Compound  System  Theory  Remark  Equilibrium charge state for EF at EV of β-Ga2O3 [e]  Ground-state charge q at the n-type limit (EF = CBM) of β-Ga2O3 [e]
O vacancy with 2 H atoms added near the interface between amorphous SiO2 and β-Ga2O3(-201)  1.0 Å deep, β-Ga2O3 side of interface 1  HISS  one site in one model; shallow levels aren't counted; the passivant doesn't stay bonded at the defect; includes a wider rearrangement of the stack; its depth differs with its charge  4  0.00